* monoclinic zirconium dioxide, pair made of a germanium atom occupying a zirconium lattice site and a fluorine interstitial ($\mathrm{Ge_{Zr}}$–$\mathrm{F_{i}}$), charge 0, spin 1/2, about C1 symmetry, nucleus: Zr with 7 O at 2.08 to 2.36 Å and 1 F at 2.15 Å, 2.21 Å from the atom with the most spin: HSE06 (remark: a lower, rearranged state exists; the isotropic part lacks core polarization) axial ⁹¹Zr hyperfine coupling b (A∥ = a + 2b) 0.77 MHz